Calculated properties

Q: What does r2SCANh give for orthorhombic Ga₂Al₅P₅S₃ in Cmc2₁?
A: The calculated band gap Eg is 2.97 eV.

Task: estimate the r2SCAN+rVV10 result for trigonal Pt-Tl-Bi compound Pt₂TlBi₃ in P-3m1.
Answer: calculated band gap Eg 0.00 eV

Task: estimate the r2SCAN meta-GGA result for Ti3W2ReSi12 in P2.
Answer: calculated band gap Eg 0.00 eV

Task: estimate the HSE06 hybrid DFT result for triclinic KCa₂CuV₂O₈ in P-1.
Answer: calculated band gap Eg 3.26 eV